Relaxed structures from a DFT study of Na on Ta's site in Ta2O5 (C2/c)

They can include metastable forms and reference structures, such as a clean host or a free molecule. Learned potentials proposed many of the starting structures, and made any amorphous part.

A periodic cell (NaO50Ta19, charge -1, atomic moments summing to 0.9 μB), relaxed in r2SCAN with forces of up to 0.67 eV/Å left:
70
Lattice="6.4114 -7.3006 0.0282 -7.7548 -2.4335 5.341 -5.068 -7.3006 -5.3974" pbc="T T T"
Ta -0.72 -13.492 -4.152
Ta -3.575 -10.904 -4.075
O -5.602 -7.039 -4.1
Na -3.578 -6.347 -3.942
O -1.762 -10.121 -3.437
O -1.867 -14.94 -3.339
O 2.082 -11.753 -2.864
O -4.258 -9.44 -2.911
O -0.719 -12.418 -2.57
O -7.164 -9.997 -2.6
O -0.79 -7.604 -2.589
O -3.27 -11.784 -2.101
O 3.171 -9.404 -2.008
O -3.265 -6.984 -1.826
Ta -1.318 -10.94 -1.487
Ta -7.831 -8.514 -1.501
Ta -1.5 -6.124 -1.507
O -6.08 -7.8 -1.365
Ta -4.151 -13.189 -1.303
O -6.013 -12.801 -1.273
O 0.405 -10.184 -1.297
Ta -4.28 -8.509 -1.312
O 0.314 -5.386 -1.342
Ta 2.071 -6.031 -1.239
Ta 2.191 -10.873 -1.103
O -8.793 -11.888 -0.825
O -2.617 -14.341 -0.656
O -2.433 -9.422 -0.74
O 3.91 -6.986 -0.691
O -2.444 -4.508 -0.68
O 1.399 -2.773 -0.297
O -4.932 -10.041 -0.189
O -4.934 -5.164 -0.229
O 1.422 -7.553 -0.111
O -7.911 -14.402 0.039
O -1.459 -11.944 0.04
O -7.807 -9.455 0.079
O -1.406 -7.037 0.143
O -1.434 -2.205 0.089
O -10.227 -10.298 0.451
O -3.945 -12.545 0.643
O 2.38 -5.195 0.641
O -3.961 -2.747 0.648
O -3.957 -7.693 0.68
Ta -8.542 -10.963 1.144
O -5.8 -14.076 1.155
Ta -2.105 -8.541 1.178
Ta -2.033 -3.705 1.237
O -6.726 -11.646 1.275
O -0.335 -9.281 1.327
O -6.733 -6.807 1.264
Ta -8.53 -6.12 1.266
Ta -4.989 -10.924 1.428
Ta -4.968 -6.115 1.381
O -0.288 -4.379 1.39
Ta 1.394 -8.485 1.474
O -3.06 -5.237 1.938
O -3.124 -10.086 1.987
O -9.425 -7.576 2.064
O -5.565 -4.615 2.447
O -5.667 -9.475 2.525
O 0.706 -7.089 2.677
O -2.093 -7.62 2.783
O -8.462 -5.063 2.766
O -4.622 -6.98 3.3
O -4.604 -2.113 3.31
Ta -2.74 -10.887 3.928
Ta -2.753 -6.128 3.889
O -0.965 -10.183 4.006
Ta -5.614 -3.629 4.062

A periodic cell (NaO120Ta47, charge -1, atomic moments summing to 0.9 μB), relaxed in r2SCAN with forces of up to 0.13 eV/Å left:
168
Lattice="-12.8228 0 -0.0563 -3.7247 7.3006 -10.7666 -3.7247 -7.3006 -10.7666" pbc="T T T"
O -7.98 0.297 -20.234
Na -18.788 0.988 -20.111
O -10.65 -0.367 -19.518
O -13.136 0.28 -19.034
O -15.999 -0.287 -18.736
O -12.105 -2.097 -18.186
O -18.474 0.332 -17.988
Ta -16.71 1.215 -17.659
Ta -10.249 -1.18 -17.623
O -8.477 -0.495 -17.485
Ta -13.125 1.278 -17.479
O -14.884 1.934 -17.501
Ta -6.687 -1.174 -17.424
O -17.663 -2.097 -16.865
O -11.269 0.349 -16.878
O -17.673 2.81 -16.843
O -13.785 -0.27 -16.397
O -7.343 -2.703 -16.292
O -7.345 2.154 -16.313
O -10.267 -2.164 -16.046
O -16.622 0.285 -16.005
O -10.242 2.71 -16.045
O -12.766 -2.761 -15.496
O -12.745 2.075 -15.517
O -6.349 -0.366 -15.413
Ta -17.299 -1.198 -14.95
Ta -10.912 1.208 -14.958
Ta -10.902 -3.651 -14.922
Ta -17.266 3.627 -14.92
O -9.13 -4.344 -14.811
O -15.531 -1.945 -14.819
Ta -13.767 -1.184 -14.827
O -9.125 0.495 -14.841
O -15.521 2.915 -14.819
Ta -13.741 3.652 -14.752
Ta -7.338 -3.644 -14.722
Ta -7.356 1.186 -14.72
O -11.93 -0.344 -14.199
O -11.882 4.489 -14.205
O -5.502 -2.782 -14.127
O -5.497 2.102 -14.146
O -14.429 0.284 -13.659
O -14.38 5.11 -13.656
O -8.018 -2.135 -13.615
O -8.002 2.706 -13.621
O -14.459 -4.634 -13.53
O -17.321 -5.14 -13.363
O -10.915 -2.661 -13.362
O -10.891 2.128 -13.364
O -17.328 4.629 -13.375
O -17.315 -0.283 -13.338
O -13.428 -2.033 -12.867
O -7.026 -4.508 -12.779
O -6.995 0.368 -12.782
O -13.389 2.751 -12.818
O -7.009 5.233 -12.788
Ta -11.607 -6.118 -12.235
O -9.861 -5.326 -12.163
Ta -5.173 -3.639 -12.2
Ta -11.498 -1.138 -12.241
Ta -5.148 1.241 -12.204
O -16.195 1.941 -12.162
Ta -11.538 3.639 -12.233
O -9.773 4.365 -12.158
Ta -5.155 6.134 -12.182
Ta -14.309 -3.47 -12.106
O -9.755 -0.433 -12.12
Ta -14.414 1.237 -12.08
Ta -8.083 -6.017 -12.003
O -16.171 -3.061 -12.038
Ta -7.983 -1.193 -12.036
Ta -7.999 3.675 -12.046
Ta -14.436 6.077 -12.029
O -12.536 5.144 -11.554
O -6.164 -2.059 -11.46
O -12.587 0.348 -11.5
O -6.179 2.78 -11.465
O -12.778 -4.603 -11.42
O -15.089 -0.284 -10.962
O -15.128 4.52 -11
O -8.696 -2.661 -10.938
O -8.693 2.173 -10.925
O -8.725 7.036 -10.949
O -11.527 -7.032 -10.654
O -5.269 -4.62 -10.661
O -11.602 -2.185 -10.747
O -11.548 2.68 -10.653
O -5.173 5.113 -10.652
O -5.17 0.302 -10.619
O -13.947 6.759 -10.267
O -7.795 -5.185 -10.144
O -14.087 -2.772 -10.138
O -7.672 -0.323 -10.088
O -14.083 2.077 -10.121
O -7.679 4.525 -10.107
O -15.933 -4.288 -9.601
Ta -12.288 6.06 -9.554
Ta -5.807 -6.192 -9.536
O -10.479 -4.333 -9.471
Ta -12.277 -3.679 -9.495
Ta -5.848 -1.198 -9.502
Ta -12.246 1.215 -9.534
Ta -5.845 3.637 -9.515
O -10.472 5.323 -9.492
Ta -8.707 -3.65 -9.372
O -4.07 -1.859 -9.39
Ta -15.109 -1.189 -9.356
O -10.475 0.48 -9.448
Ta -8.708 1.213 -9.355
O -4.07 2.923 -9.405
Ta -15.118 3.632 -9.387
Ta -8.74 6.066 -9.368
O -6.854 -2.755 -8.784
O -13.27 -0.334 -8.795
O -6.868 2.098 -8.77
O -13.259 4.478 -8.802
O -13.159 -5.125 -8.671
O -9.377 -2.121 -8.257
O -3.016 -4.448 -8.238
O -2.95 0.301 -8.21
O -9.388 2.693 -8.228
O -2.923 5.147 -8.231
O -12.213 -2.62 -7.985
O -12.247 2.152 -7.954
O -5.819 -5.12 -7.947
O -5.843 -0.248 -7.926
O -5.845 4.599 -7.948
O -8.367 -4.492 -7.441
O -14.753 -2.087 -7.439
O -8.348 0.362 -7.403
O -14.766 2.781 -7.428
Ta -6.469 -3.669 -6.883
Ta -12.934 3.68 -6.855
Ta -12.893 -1.17 -6.843
Ta -6.522 1.25 -6.821
O -11.158 4.385 -6.763
O -4.718 -2.905 -6.693
Ta -9.347 -1.202 -6.672
O -11.129 -0.465 -6.724
O -4.742 1.96 -6.725
Ta -9.385 3.681 -6.669
Ta -2.97 1.258 -6.622
Ta -2.932 -3.557 -6.474
O -7.525 -2.073 -6.097
O -13.944 0.355 -6.113
O -7.546 2.786 -6.081
O -10.033 -2.709 -5.574
O -3.63 -0.253 -5.523
O -10.057 2.195 -5.517
O -12.922 -2.16 -5.282
O -6.514 0.286 -5.251
O -12.922 2.705 -5.283
O -2.631 -2.731 -4.7
O -9.024 -0.33 -4.712
O -2.614 2.095 -4.697
Ta -7.184 -1.253 -4.172
Ta -13.586 1.208 -4.175
O -11.82 0.495 -4.073
O -5.404 -1.925 -4.043
Ta -10.043 1.202 -3.966
Ta -3.66 -1.145 -3.903
O -1.795 -0.326 -3.367
O -8.224 2.122 -3.391
O -4.34 0.321 -2.852
O -7.206 -0.275 -2.584
O -9.702 0.333 -2.05
O -12.471 -0.482 -1.409
O -2.517 0.342 -0.72

A periodic cell (NaO50Ta19, charge +2), relaxed in HSE06 with forces of up to 0.27 eV/Å left:
70
Lattice="6.4114 -7.3006 0.0282 -7.7548 -2.4335 5.341 -5.068 -7.3006 -5.3974" pbc="T T T"
Ta -0.943 -13.515 -4.06
Ta -3.524 -10.81 -4.044
O -5.551 -6.905 -4.035
Na -3.412 -6.345 -4.004
O 1.504 -12.118 -3.365
O -1.718 -10.131 -3.393
O -1.838 -14.993 -3.316
O -4.218 -9.379 -2.939
O -7.166 -10.003 -2.596
O -0.803 -7.596 -2.573
O -0.899 -12.494 -2.544
O -3.283 -11.737 -2.083
O 3.144 -9.484 -2.037
O -3.266 -6.957 -1.804
Ta -1.483 -6.128 -1.482
Ta -1.356 -10.912 -1.421
O 0.446 -10.318 -1.397
Ta -7.837 -8.557 -1.449
O -6.086 -7.836 -1.359
Ta -4.136 -13.146 -1.295
O -6.016 -12.813 -1.342
Ta -4.284 -8.478 -1.308
O 0.348 -5.432 -1.318
Ta 2.103 -6.049 -1.248
Ta 2.228 -10.802 -0.946
O -8.758 -11.97 -0.779
O -2.639 -14.351 -0.65
O -2.418 -9.407 -0.723
O 4.003 -6.924 -0.65
O -2.432 -4.479 -0.641
O 1.417 -2.812 -0.312
O -4.891 -10.035 -0.182
O -4.908 -5.186 -0.245
O 1.51 -7.519 -0.036
O -1.502 -11.936 0.064
O -7.803 -9.475 0.113
O -1.436 -2.116 0.108
O -7.58 -14.31 0.245
O -1.414 -7.009 0.189
O -10.186 -10.367 0.437
O -4.01 -12.605 0.648
O 2.564 -5.132 0.631
O -3.956 -7.691 0.685
O -3.982 -2.74 0.687
O -6.339 -14.066 0.813
Ta -8.506 -10.976 1.185
Ta -2.129 -8.492 1.187
O -6.772 -6.808 1.25
Ta -1.9 -3.612 1.207
O -6.701 -11.649 1.271
O -0.358 -9.28 1.284
Ta -8.571 -6.121 1.28
Ta -5.038 -6.135 1.343
Ta -4.975 -10.919 1.419
O -0.208 -4.343 1.391
Ta 1.304 -8.455 1.537
O -2.965 -5.215 1.939
O -3.126 -10.091 2.012
O -9.464 -7.536 2.131
O -5.487 -4.641 2.443
O -5.638 -9.494 2.553
O 0.725 -7.05 2.674
O -2.08 -7.685 2.849
O -8.464 -5.056 2.764
O -4.56 -6.983 3.299
O -4.619 -2.12 3.311
Ta -2.738 -6.015 3.647
Ta -2.704 -10.851 3.869
O -0.94 -10.227 4.032
Ta -5.585 -3.677 4.069

A periodic cell (NaO50Ta19, charge -1, net moment 1 μB), relaxed in HSE06 with forces of up to 0.11 eV/Å left:
70
Lattice="6.4114 -7.3006 0.0282 -7.7548 -2.4335 5.341 -5.068 -7.3006 -5.3974" pbc="T T T"
Ta -0.731 -13.491 -4.165
Ta -3.569 -10.893 -4.075
O -5.622 -7.024 -4.101
Na -3.584 -6.364 -3.963
O -1.764 -10.108 -3.442
O -1.867 -14.933 -3.328
O -4.249 -9.441 -2.897
O 2.071 -11.804 -2.815
O -0.751 -12.41 -2.594
O -7.178 -9.99 -2.618
O -0.816 -7.59 -2.62
O -3.279 -11.779 -2.108
O 3.162 -9.426 -2.018
O -3.263 -6.998 -1.824
Ta -1.32 -10.947 -1.497
Ta -7.826 -8.519 -1.511
Ta -1.508 -6.131 -1.51
O -6.076 -7.827 -1.368
Ta -4.14 -13.18 -1.302
O -5.999 -12.834 -1.266
O 0.406 -10.205 -1.303
Ta -4.274 -8.517 -1.308
O 0.316 -5.425 -1.347
Ta 2.073 -6.036 -1.242
Ta 2.187 -10.861 -1.069
O -8.785 -11.901 -0.823
O -2.617 -14.34 -0.654
O -2.432 -9.43 -0.732
O 3.908 -6.997 -0.69
O -2.45 -4.517 -0.666
O 1.407 -2.764 -0.285
O -4.921 -10.035 -0.168
O -4.924 -5.155 -0.203
O 1.439 -7.546 -0.092
O -7.912 -14.412 0.021
O -1.461 -11.949 0.013
O -7.821 -9.458 0.055
O -1.411 -7.042 0.13
O -1.451 -2.214 0.068
O -10.22 -10.298 0.429
O -3.934 -12.537 0.633
O 2.374 -5.18 0.63
O -3.952 -7.688 0.673
O -3.966 -2.732 0.658
Ta -8.542 -10.959 1.129
Ta -2.107 -8.537 1.174
Ta -2.028 -3.707 1.238
O -5.787 -14.066 1.254
O -6.727 -11.617 1.264
O -0.336 -9.256 1.329
O -6.728 -6.78 1.26
Ta -8.53 -6.116 1.258
Ta -4.987 -10.923 1.431
Ta -4.964 -6.117 1.39
O -0.287 -4.351 1.387
Ta 1.387 -8.462 1.487
O -3.05 -5.231 1.945
O -3.125 -10.078 1.996
O -9.408 -7.553 2.079
O -5.653 -9.487 2.539
O -5.549 -4.624 2.461
O 0.721 -7.073 2.68
O -8.473 -5.049 2.738
O -2.098 -7.612 2.765
O -4.621 -6.989 3.295
O -4.614 -2.111 3.307
Ta -2.744 -10.896 3.924
Ta -2.744 -6.135 3.893
O -0.968 -10.215 4.005
Ta -5.612 -3.632 4.057

A periodic cell (NaO50Ta19, charge -1, net moment 1 μB), relaxed in DD-RSH-CAM with forces of up to 0.15 eV/Å left:
70
Lattice="6.4114 -7.3006 0.0282 -7.7548 -2.4335 5.341 -5.068 -7.3006 -5.3974" pbc="T T T"
Ta -0.742 -13.483 -4.174
Ta -3.565 -10.885 -4.068
O -5.634 -6.994 -4.095
Na -3.589 -6.377 -3.941
O -1.768 -10.094 -3.438
O -1.864 -14.927 -3.321
O -4.238 -9.448 -2.879
O 2.075 -11.838 -2.782
O -0.778 -12.397 -2.611
O -7.192 -9.981 -2.64
O -0.836 -7.579 -2.645
O -3.286 -11.779 -2.116
O 3.157 -9.431 -2.022
O -3.256 -7.017 -1.82
Ta -1.329 -10.948 -1.506
Ta -7.828 -8.526 -1.525
Ta -1.514 -6.137 -1.517
O -6.075 -7.861 -1.368
O 0.318 -5.466 -1.351
Ta -4.129 -13.183 -1.306
O -5.991 -12.868 -1.262
O 0.404 -10.235 -1.304
Ta -4.27 -8.526 -1.297
Ta 2.077 -6.044 -1.238
Ta 2.187 -10.864 -1.063
O -8.781 -11.914 -0.814
O -2.613 -14.34 -0.653
O -2.428 -9.433 -0.721
O 3.912 -7.001 -0.685
O -2.455 -4.523 -0.663
O 1.419 -2.75 -0.267
O -4.91 -5.139 -0.173
O -4.902 -10.031 -0.149
O 1.459 -7.538 -0.077
O -7.908 -14.416 0.014
O -1.482 -11.954 -0.01
O -7.83 -9.468 0.032
O -1.42 -7.046 0.116
O -1.463 -2.218 0.05
O -10.211 -10.292 0.415
O -3.944 -12.546 0.627
O 2.369 -5.164 0.616
O -3.967 -2.723 0.65
O -3.951 -7.678 0.668
Ta -8.543 -10.956 1.117
Ta -2.111 -8.526 1.168
Ta -8.535 -6.11 1.249
Ta -2.033 -3.702 1.227
O -5.788 -14.07 1.298
O -6.724 -11.593 1.262
O -0.335 -9.219 1.331
O -6.726 -6.745 1.26
Ta -4.982 -10.924 1.439
Ta -4.957 -6.113 1.402
O -0.289 -4.318 1.377
Ta 1.394 -8.458 1.492
O -3.126 -10.067 2.003
O -3.044 -5.221 1.955
O -9.391 -7.542 2.089
O -5.535 -4.633 2.48
O -5.639 -9.498 2.552
O 0.741 -7.069 2.679
O -8.491 -5.036 2.715
O -2.11 -7.601 2.751
O -4.619 -6.996 3.292
O -4.618 -2.117 3.298
Ta -2.751 -10.9 3.914
Ta -2.741 -6.14 3.892
O -0.97 -10.248 4
Ta -5.611 -3.636 4.06

A periodic cell (NaO50Ta19, net moment 2 μB), relaxed in HSE06 with forces of up to 0.28 eV/Å left:
70
Lattice="6.4114 -7.3006 0.0282 -7.7548 -2.4335 5.341 -5.068 -7.3006 -5.3974" pbc="T T T"
Ta -0.745 -13.497 -4.176
Ta -3.519 -10.862 -4.088
O -5.598 -6.969 -4.127
Na -3.537 -6.45 -4.009
O -1.734 -10.116 -3.45
O -1.866 -14.925 -3.318
O 1.949 -11.896 -2.861
O -4.235 -9.415 -2.926
O -0.742 -12.413 -2.604
O -7.162 -9.996 -2.599
O -0.822 -7.581 -2.63
O -3.253 -11.745 -2.107
O 3.134 -9.46 -2.027
O -3.288 -6.965 -1.843
Ta -1.311 -10.951 -1.496
Ta -7.824 -8.519 -1.512
Ta -1.517 -6.125 -1.517
O -6.073 -7.827 -1.377
O 0.307 -5.425 -1.36
Ta -4.124 -13.126 -1.279
O 0.449 -10.236 -1.347
Ta -4.269 -8.507 -1.327
O -5.995 -12.851 -1.243
Ta 2.069 -6.031 -1.242
O -8.766 -11.895 -0.85
Ta 2.22 -10.738 -0.881
O -2.418 -9.425 -0.752
O -2.632 -14.328 -0.659
O 3.907 -7.007 -0.701
O -2.469 -4.492 -0.657
O 1.413 -2.782 -0.317
O -4.911 -10.043 -0.191
O -4.914 -5.129 -0.216
O 1.445 -7.549 -0.084
O -7.929 -14.408 0.018
O -1.483 -11.948 0.016
O -7.806 -9.449 0.069
O -1.423 -7.035 0.119
O -1.467 -2.223 0.077
O -10.194 -10.348 0.42
O -3.969 -12.557 0.647
O 2.384 -5.185 0.625
O -3.952 -7.693 0.66
O -3.973 -2.704 0.764
Ta -8.505 -10.957 1.123
Ta -2.115 -8.538 1.165
O -5.899 -14.087 1.322
O -6.701 -11.669 1.258
O -0.339 -9.252 1.324
O -6.733 -6.776 1.253
Ta -8.532 -6.123 1.262
Ta -1.958 -3.728 1.272
Ta -4.979 -10.893 1.429
Ta -4.96 -6.115 1.363
O -0.233 -4.363 1.418
Ta 1.336 -8.374 1.548
O -3.022 -5.235 1.934
O -3.13 -10.09 1.999
O -9.479 -7.537 2.07
O -5.527 -4.621 2.436
O -5.676 -9.488 2.532
O 0.688 -7.014 2.683
O -8.477 -5.054 2.741
O -2.096 -7.625 2.759
O -4.624 -6.993 3.275
O -4.626 -2.084 3.32
Ta -2.722 -10.899 3.929
Ta -2.744 -6.142 3.879
O -0.957 -10.227 4.017
Ta -5.589 -3.648 4.039

A periodic cell (NaO50Ta19, charge +1, net moment 1 μB), relaxed in HSE06 with forces of up to 0.20 eV/Å left:
70
Lattice="6.4114 -7.3006 0.0282 -7.7548 -2.4335 5.341 -5.068 -7.3006 -5.3974" pbc="T T T"
Ta -0.913 -13.391 -4.166
Ta -3.541 -10.824 -4.061
O -5.578 -6.981 -4.143
Na -3.459 -6.372 -4.033
O -1.721 -10.126 -3.438
O -1.87 -14.908 -3.325
O 1.936 -11.902 -2.86
O -4.227 -9.399 -2.932
O -0.739 -12.435 -2.612
O -7.166 -9.994 -2.604
O -0.821 -7.581 -2.628
O -3.231 -11.746 -2.109
O 3.135 -9.472 -2.039
O -3.287 -6.957 -1.851
Ta -1.332 -10.896 -1.463
Ta -7.836 -8.527 -1.518
Ta -1.509 -6.127 -1.507
O 0.447 -10.248 -1.355
O -6.076 -7.801 -1.449
O 0.318 -5.425 -1.352
Ta -4.12 -13.13 -1.294
Ta -4.286 -8.479 -1.317
Ta 2.066 -6.054 -1.273
O -5.992 -12.848 -1.246
Ta 2.224 -10.75 -0.883
O -8.771 -11.905 -0.837
O -2.415 -9.415 -0.755
O -2.636 -14.332 -0.658
O 3.93 -7.015 -0.682
O -2.467 -4.501 -0.652
O 1.42 -2.805 -0.315
O -4.912 -10.028 -0.202
O -4.913 -5.136 -0.209
O 1.449 -7.55 -0.088
O -7.893 -14.429 0.023
O -1.47 -11.944 0.005
O -7.802 -9.441 0.065
O -1.423 -7.037 0.125
O -1.464 -2.235 0.076
O -10.198 -10.36 0.433
O -3.962 -12.554 0.636
O -3.957 -7.692 0.651
O 2.424 -5.2 0.651
O -3.974 -2.709 0.759
Ta -8.5 -10.956 1.128
O -6.696 -11.665 1.246
Ta -2.125 -8.525 1.182
O -6.726 -6.785 1.243
O -5.9 -14.06 1.327
O -0.349 -9.261 1.318
Ta -8.522 -6.128 1.256
Ta -1.956 -3.732 1.27
Ta -4.97 -10.906 1.407
Ta -4.962 -6.108 1.377
O -0.225 -4.369 1.43
Ta 1.323 -8.396 1.536
O -3.133 -10.088 1.994
O -3.02 -5.24 1.951
O -9.463 -7.529 2.081
O -5.536 -4.62 2.448
O -5.675 -9.497 2.519
O 0.693 -7.021 2.675
O -8.456 -5.046 2.729
O -2.09 -7.627 2.772
O -4.617 -7.004 3.29
O -4.632 -2.086 3.32
Ta -2.734 -10.919 3.918
Ta -2.737 -6.131 3.876
O -0.973 -10.226 4.079
Ta -5.597 -3.649 4.051

A periodic cell (NaO50Ta19, net moment 2 μB), relaxed in DD-RSH-CAM with forces of up to 0.15 eV/Å left:
70
Lattice="6.4114 -7.3006 0.0282 -7.7548 -2.4335 5.341 -5.068 -7.3006 -5.3974" pbc="T T T"
Ta -0.925 -13.354 -4.158
O -5.618 -6.997 -4.185
Ta -3.585 -10.838 -4.032
Na -3.544 -6.328 -3.949
O -1.751 -10.103 -3.425
O -1.847 -14.9 -3.34
O -4.228 -9.42 -2.889
O 2.061 -11.878 -2.768
O -0.777 -12.409 -2.614
O -7.196 -9.978 -2.642
O -0.821 -7.582 -2.633
O -3.262 -11.778 -2.117
O 3.154 -9.448 -2.04
O -3.256 -7.012 -1.821
Ta -1.347 -10.889 -1.457
Ta -7.841 -8.535 -1.524
O -6.075 -7.831 -1.452
Ta -1.501 -6.137 -1.506
Ta -4.121 -13.188 -1.32
O -5.987 -12.875 -1.264
O 0.406 -10.244 -1.308
Ta -4.288 -8.49 -1.281
Ta 2.081 -6.077 -1.282
O 0.327 -5.462 -1.336
Ta 2.191 -10.876 -1.06
O -8.778 -11.925 -0.796
O -2.617 -14.34 -0.658
O -2.424 -9.428 -0.725
O 3.907 -7.01 -0.696
O -2.452 -4.528 -0.65
O 1.437 -2.766 -0.258
O -4.902 -10.02 -0.168
O -4.905 -5.143 -0.164
O 1.459 -7.537 -0.081
O -7.873 -14.464 0.016
O -1.467 -11.954 -0.012
O -7.82 -9.456 0.035
O -1.467 -2.23 0.048
O -1.428 -7.048 0.123
O -10.206 -10.288 0.421
O -3.933 -12.539 0.609
O -3.956 -7.682 0.665
O 2.422 -5.184 0.651
O -3.964 -2.726 0.654
Ta -8.535 -10.952 1.129
O -6.72 -11.586 1.242
Ta -2.125 -8.516 1.193
Ta -8.53 -6.118 1.249
Ta -2.029 -3.705 1.228
O -5.787 -14.053 1.321
O -0.343 -9.225 1.323
O -6.723 -6.753 1.259
Ta -4.971 -10.946 1.407
Ta -4.965 -6.106 1.417
O -0.278 -4.318 1.398
Ta 1.377 -8.478 1.476
O -3.135 -10.068 1.993
O -3.034 -5.23 1.982
O -9.397 -7.535 2.095
O -5.649 -9.506 2.525
O -5.534 -4.63 2.491
O 0.757 -7.072 2.667
O -8.48 -5.03 2.705
O -2.101 -7.608 2.769
O -4.611 -7.005 3.303
O -4.614 -2.112 3.294
Ta -2.767 -10.911 3.908
Ta -2.732 -6.126 3.891
O -0.982 -10.249 4.04
Ta -5.62 -3.631 4.071
